[r²SCAN0] SrPdZr7O16 [P1]: E_form = -3.45 eV/atom
[r2SCAN] WPd7 [Fm-3m]: volume per atom = 14.9 A^3/atom
[the study of a defect (r²SCAN, along one configuration coordinate)] Ag6GeO4(SO4) [I41/amd], Ga on Ge's site: acceptor emission bandwidth at RT = 0.24 eV
[r²SCAN+rVV10] Mg3TeSe2 [Cc], neutral Mg vacancy, Mg-rich: defect formation energy = 4.58 eV
[the study of a defect (r²SCAN+rVV10, against HSE06's band edges)] 2H-WS2 [P63/mmc], Hf on W's site: defect formation energy (DFE) with EF at the center of the band gap, under defect-favoring growth conditions = 1.16 eV
[RPBE] NiZr2N2 (001) [I4/mmm], slab: large: RPBE ΔE_ads(*H) = 0.337 eV
[r²SCAN0] CuSi23O48 [C2]: volume per atom = 12.6 A^3/atom
[PBEsol] YHf2N3 (10-11) [P-3m1]: surface energy γ = 2.07 J m-2
[r²SCAN+rVV10] Bi2AsTe [R-3m]: volume per atom = 29.8 A^3/atom
[r²SCAN+rVV10] AgIrS2 [P21/m]: compression modulus = 113 GPa
[r2SCAN] MnCo7 [Im-3m]: magnetization M = 2.12 μB/atom
[r2SCAN] AcCu2Zn9 (210) [I41/amd]: work function = 3.74 eV
[r2SCAN] NbFeGe [P-62m]: shear modulus = 86 GPa, elastic modulus = 221 GPa
[r2SCAN] ScTaO4 [I41md]: D_calc = 6.76 g/cc, energy relative to the most stable decomposition products = 28 meV/atom, crystal binding energy relative to isolated atoms = 7.34 eV/atom
[r2SCAN] ThCoGa (10-10) [P-62m], nonmagnetic calculation: surface energy γ = 1.47 J m-2
[r2SCAN] HfNF [P21/c], no spin: D_calc = 9.45 g/cc, crystal binding energy relative to isolated atoms = 6.86 eV/atom